Simulation summary

We ran r²SCAN+rVV10 on HfTe5 in Cmcm and found that its states at the Fermi level per eV per atom of its element (Hf 5d) is 0.012, its states at the Fermi level per eV per atom of its element (Te 5s) is 0.002 and its states at the Fermi level per eV per atom of its element (Te 5p) is 0.035. We ran r²SCAN on HoNiSn in P6̄2m and found that its states at the Fermi level per eV per atom of its element (Ho 5d) is 0.36, its states at the Fermi level per eV per atom of its element (Ni 3d) is 0.31, its states at the Fermi level per eV per atom of its element (Sn 5s) is 0.023 and its states at the Fermi level per eV per atom of its element (Sn 5p) is 0.19.